{"compound": "amorphous HfO2 with 6.7 OH per nm², carrying the product of O-H* + Mo(NtBu)2(NMe2)2 → O-Mo(NtBu)2(NMe2)* + HNMe2", "system": "H2 adsorbed, 2.39 nm² cell, gas at 10 Pa", "method": "transition-state theory on ωB97M-V//r2SCAN+rVV10", "remark": "not checked against measurements; one patch of a glass that a learned potential made; the reference surface relaxed to a lower form", "log10(θ) at adsorption-desorption equilibrium for the intact molecule, 250 °C, reactions ignored": -7.5}
{"compound": "bare W(110) slab", "system": "bis(diethylamino)silane adsorbed on a full inhibitor layer of butanethiol (bound by BuSH → C4H9S* + ½ H2; 6.1 per nm²), at a gas pressure of 10 Pa, in a 1.48 nm² simulation cell", "method": "transition-state theory on optB88-vdW//r2SCAN+rVV10", "remark": "not checked against measurements; with estimated vibrations", "log10(θ) at adsorption-desorption equilibrium for the intact molecule, 250 °C, reactions ignored": -9.4}
{"compound": "clean (100) surface of TiN", "system": "bis(acetylacetonato)dioxomolybdenum adsorbed, at a gas pressure of 10 Pa, in a 1.78 nm² simulation cell", "method": "transition-state theory on rev-vdW-DF2//r2SCAN+rVV10", "remark": "not checked against measurements; crowded by its periodic images; the adsorbed molecule has a nearly broken bond", "log10(θ) at adsorption-desorption equilibrium for the intact molecule, 250 °C, reactions ignored": 0.0}
{"compound": "SiOCH model surface of methylated a-SiO2 (2.8 Si-CH3/nm², 1.4 OH/nm²)", "system": "H2 adsorbed on a full inhibitor layer of butyltrihydroxysilane (bound by Si(nBu)(OH)3 → SiC4H11O3* + H*; 2.8 per nm²), at a gas pressure of 10 Pa, in a 1.45 nm² simulation cell", "method": "transition-state theory on r2SCAN+rVV10", "remark": "this method missed its lab check on layers' densities and losses; one patch of a glass that a learned potential made; the slab may have a lower form", "log10(θ) at adsorption-desorption equilibrium for the intact molecule, 250 °C, reactions ignored": -7.1}